HSE06 (relaxed in HSE06) predicts that the molecular O2 interstitial defect in amorphous InZnO (In/Zn = 1/1) (remark: a learned potential made the glass; not checked against measurements, and a related check on crystals missed) has a standard deviation over sites beside voids of the transition level (0/-2) of 0.19 eV and a standard deviation over sites beside voids of the transition level (0/-1) of 0.29 eV.